Calculated properties

1. Nb2WReS8 in Pmm2, No. 25: HSE06 calculated band gap 0.00 eV